Calculated properties

triclinic C22H24CuN6O10 (P-1, No. 2) / r2SCAN+rVV10 / site moments (Cu): 0.67 μB
MgPdZn2Ga (Cmcm) / r²SCAN / mean Bader charge (Mg): 1.58 e / mean Bader charge (Pd): -1.27 e / mean Bader charge (Zn): 0.00 e / mean Bader charge (Ga): -0.30 e
cubic MgVCoRu (F-43m, No. 216), 99Ru Mössbauer spectrum / r²SCAN / isomer shift against Ru metal (Ru): -0.02 mm/s / quadrupole coupling (Ru): -0.01 mm/s / field gradient Vzz (Ru): -0.172 ×10²¹ V/m² / field gradient's asymmetry (Ru): 0.00
orthorhombic Ba3CaSi2 (Ibam, No. 72) / r²SCAN / gap slope with pressure: -121 meV/GPa / calculated gap slope with log volume: 2.50 eV / calculated least direct gap slope with log volume: 2.50 eV / hydrostatic bulk modulus: 20.6 GPa
NaZnScCl6 (P-31c) / r2SCAN+rVV10 / hole mass (in the ab plane): 5.5 m_e / hole mass (along c): 7.1 m_e
Hf2InP (R3m) / r²SCAN / resistivity times mean free path along worst axis: 23.3 ×10⁻¹⁶ Ω m²
monoclinic Ti4V2Al3C3 (C2/c, No. 15) / r²SCAN / reflectance (450 nm): 46 % / reflectance (550 nm): 46 % / reflectance (633 nm): 46 % / reflectance (650 nm): 46 %
Ca2PaScP4 (P2/m) / r²SCAN / formation energy: -1.51 eV per atom
rhombohedral PdPt2Cu6 (R-3m, No. 166) / r²SCAN / unscreened plasma energy of free electrons: 5.52 eV / least unscreened plasma energy over polarisations: 4.76 eV / lowest plasmon: 13.36 eV / plasmonic quality −ε1/ε2 at 633 nm: 0.35 / sunlight absorbed by an opaque piece: 34 % / daylight through a 10 nm film: 21 %
monoclinic Rb3AlCl6 (P2_1/c, No. 14) / r2SCAN+rVV10 / electron effective mass: 0.45 electron masses
orthorhombic SrPd2Ge (Pnma, No. 62) / r²SCAN / interband ε2 (0.5 eV): 55 / interband ε2 (0.75 eV): 30 / interband ε2 (1 eV): 20 / interband ε2 (1.25 eV): 15 / interband ε2 (1.5 eV): 14 / interband ε2 (2 eV): 15
tetragonal BaZnCm2O5 (I4/mcm, No. 140) / HSE06 / calculated least direct gap: 4.67 eV / calculated band gap with spin-orbit coupling: 4.16 eV